Simulation summary

LDA on r2SCAN+rVV10 geometries predicts that a free-standing (100) slab of monoclinic (P21/c) HfO$_2$ with 6 cation layers (HF adsorbed on both faces, 2 per 27 Å² on each) (remark: not checked against measurements) has an E$_{surf}$ (mean of both faces, relative to the crystal and free HF at 0 K) of -0.94 J m-2, an energy with respect to the bulk monoclinic (P21/c) phase and isolated HF at 0 K of -266.8 meV per cation and an E$_{ads}$ per HF on the clean slab (negative if exothermic) of -2.528 eV.

one-shot HSE06 on r2SCAN+rVV10 orbitals and geometries gives a free-standing (100) slab of monoclinic (P21/c) Hf$_{0.5}$Zr$_{0.5}$O$_2$ with 6 cation layers (Hf/Zr alternating plane by plane, after adsorption of 2 HCl per side per 27 Å² cell) (remark: not checked against measurements) an E$_{surf}$ (mean of both faces, relative to the crystal and free HCl at 0 K) of -0.08 J m-2, an energy with respect to the bulk monoclinic (P21/c) phase and isolated HCl at 0 K of -22.5 meV per cation and an E$_{ads}$ per HCl on the clean slab (negative if exothermic) of -1.538 eV.

one-shot HSE06 on r2SCAN+rVV10 orbitals and geometries predicts that a free-standing (110) film of 4 cation layers cut from rutile (P42/mnm) GeO2 (2×1 cell, with 1 H2O taken up on each face per 36 Å² cell) (remark: the same calculation in r2SCAN+rVV10 missed its lab check) has an E$_{surf}$ (mean of both faces, relative to the crystal and free H2O at 0 K) of 0.47 J m-2 and an E$_{ads}$ per H$_2$O on the clean slab (negative if exothermic) of -1.234 eV.

one-shot HSE06 on r2SCAN+rVV10 orbitals and geometries gives a free-standing rock-salt (Fm-3m) MgO(100) slab with 9 cation layers (unpassivated) (remark: not checked against measurements) an E$_{surf}$ (mean of both faces) of 0.98 J m-2 and an energy relative to the bulk rock salt (Fm-3m) phase of 119.0 meV per cation.

one-shot HSE06 on r2SCAN+rVV10 orbitals and geometries gives the 8-cation-layer α-Ga$_2$O$_3$(01$\bar{1}$2) slab (corundum, R$\bar{3}$c) in vacuum (indexed with a = 5.0 Å, b = 5.0 Å, c = 13.4 Å, coverage of 1 H$_2$O per 27 Å² on each surface) (remark: the same calculation in r2SCAN+rVV10 missed its lab check) an E$_{surf}$ (mean of both faces, relative to the crystal and free H2O at 0 K) of 0.63 J m-2 and an E$_{ads}$ per H$_2$O on the clean slab (negative if exothermic) of -1.265 eV.

LDA on r2SCAN+rVV10 geometries gives a free-standing ZrO$_2$ slab (parent phase: tetragonal P42/nmc, orientation: (001), cation layers: 12) (hkl relative to a 3.6 Å × 3.6 Å × 5.2 Å cell, unpassivated) (remark: not checked against measurements) an E$_{surf}$ (mean of both faces) of 1.68 J m-2, an E$_{rel}$ (reference: bulk monoclinic P21/c) of 280.3 meV per cation, an energy of the parent bulk crystal relative to the bulk monoclinic (P21/c) phase of 54.7 meV per cation and an unsigned vacuum potential jump ΔV$_{vac}$ between opposite faces of 0.00 eV.

LDA on r2SCAN+rVV10 geometries gives a free-standing (01-11) film of 2 cation layers cut from hexagonal (P-3m1) La2O3 (hkl relative to a 3.9 Å × 3.9 Å × 6.1 Å cell, unpassivated) (remark: not checked against measurements) an E$_{surf}$ (mean of both faces) of 0.82 J m-2, an energy relative to the bulk hexagonal (P-3m1) phase of 701.9 meV per cation and an unsigned vacuum potential jump ΔV$_{vac}$ between opposite faces of 0.00 eV.

PBEsol on r2SCAN+rVV10 geometries gives a free-standing (100) film of 8 cation layers cut from body-centred tetragonal (P42/mnm) ZnO (hkl relative to a 5.5 Å × 5.5 Å × 3.3 Å cell, unpassivated) (remark: not checked against measurements) an E$_{surf}$ (mean of both faces) of 0.67 J m-2, an excess energy over wurtzite bulk (P63mc) of 155.7 meV per cation, an energy of the crystal that it was cut from relative to the bulk wurtzite (P63mc) phase of 61.9 meV per cation and an unsigned vacuum potential jump ΔV$_{vac}$ between opposite faces of 0.01 eV.

LDA on r2SCAN+rVV10 geometries predicts that a free-standing wurtzite (P6_3mc) GaN(10$\bar{1}$0) slab with 5 cation layers (unpassivated) (remark: not checked against measurements) has an E$_{surf}$ (mean of both faces) of 1.92 J m-2, an excess energy over wurtzite bulk (P63mc) of 395.0 meV per cation and an unsigned vacuum potential jump ΔV$_{vac}$ between opposite faces of 0.00 eV.

rev-vdW-DF2 predicts that Rh$_2$Si (012) (Pnma, #62) (outer planes as cut: Si/Si/Rh/Rh at depths of 0.0/0.2/0.4/0.5 Å, axes: 5.5 × 3.9 × 7.4 Å) (remark: not checked against measurements) has an E$_{surf}$ (at mid-range chemical potentials) of 2.31 J m-2, an E$_{surf}$ (Si-poor limit) of 2.43 J m-2 and an E$_{surf}$ (Si-rich limit) of 2.18 J m-2.

rev-vdW-DF2 predicts that the (311) face of cobalt disilicide (CoSi$_2$) (Fm$\bar{3}$m, #225) (outer planes as cut: Si/Si/Co/Si at depths of 0.0/0.8/1.2/1.6 Å) (remark: not checked against measurements) has an E$_{surf}$ (at mid-range chemical potentials) of 1.90 J m-2, an E$_{surf}$ (Si-poor limit) of 1.95 J m-2 and an E$_{surf}$ (Si-rich limit) of 1.84 J m-2.

RPBE//rev-vdW-DF2 predicts that the (110) face of platinum monosilicide (PtSi) (Pnma, #62) (outer planes as cut: Si/Pt/Pt/Si at depths of 0.0/0.5/0.6/1.1 Å, axes: 5.7 × 3.6 × 6.0 Å) (remark: not checked against measurements) has an E$_{surf}$ of 1.17 J m-2.